DFT results

compound, space group, case, method, remark, electron band mass [m0]
ordered Sn₀.₅Si₀.₅S₀.₅Se₁.₅, "P3m1, trigonal", -, r2SCAN+D3(BJ), -, 0.36
Cl1 In2 Sb1, -, 2D sheet, RPBE, -, 0.25
Sr3SeTe2, P-6m2, -, PBEsol, -, 0.47
Bi1 Ge1 In1 Te4, -, "2D sheet, strained -1% along both in-plane axes", PBE, -, 0.24
ordered K₀.₅Na₀.₅Ta₀.₅Nb₀.₅O₃, "Pmmm, orthorhombic", ε_biax = -0.8% in the (100) plane, PBEsol, -, 0.39
ordered Ge₂.₅Si₀.₅N₄, "I4̄, tetragonal", -, r²SCAN, -, 0.28
SnPtSe4, -, sheet, SCAN, doubtful, 0.71
rhombohedral double perovskite Ba₂BiTaO₆, -, "under biaxial strain of +2% in the (0001) plane, other dimensions fixed", LDA, -, 0.48
strontium iodide, "Fm3̄m, cubic", -, r²SCAN, -, 0.52
Cu3 In2 O6 Sc1, "C2/m, monoclinic", ε_biax = +1.6% in the (001) plane, PBEsol, -, 0.65
Ge1 Hf1 O6 Zn2, "R3, rhombohedral", -, PBEsol, -, 0.30
SnGe2SiO8, Imm2, -, PBEsol, -, 0.26
ordered In₀.₆₂₅Sc₀.₃₇₅N, "P222, orthorhombic", -, LDA, -, 0.26
Ge1 N4 Sn2, "P2₁/m, monoclinic", -, PBE, -, 0.11
In1 N4 Sc2 Y1, "P4mm, tetragonal", -, PBE, -, 0.27
Li5AgO2S, P4/mmm, -, PBEsol, -, 0.75